When AuAlGa (F-43m) is calculated with PBEsol, the bulk modulus is 107 GPa.
When IrCu (P4/mmm) is calculated with r2SCAN, the density of states within about 0.2 eV of the Fermi level is 1.464 states/eV per atom and the mean Fermi velocity is 3.572 10⁵ m/s.
When MgGeN2 (I-42d) is calculated with PET-OMAD-S+D3(BJ) (machine-learned potential), the volume is 11.5 Å³ per atom.
When ZrNbC2 (P4/mmm) (1 + 1 superlattice) is calculated with r2SCAN, the resistivity times mean free path, ρλ (along c) is 9.249 10⁻¹⁶ Ω m².
We ran PW91 on Li5Zn2 (R-3m) and found that its volume is 15.7 Å³ per atom.
We ran LAK on TaMo3 (Cmmm) and found that its formation energy is -0.07 eV per atom.
When SrGaSnH (P3m1) is calculated with GW (G0W0@LDA), the computed band gap is 0.79 eV.
We ran PBEsol on MgZnO2 (R-3m) (under biaxial strain of +0.75% in the (11-20) plane) (remark: doubtful) and found that its mean lattice thermal conductivity at 300 K is 9.559 W/(m K), its lattice thermal conductivity along the c axis at 300 K is 7.946 W/(m K) and its mean lattice thermal conductivity at 300 K with a single isotope of each element is 9.774 W/(m K).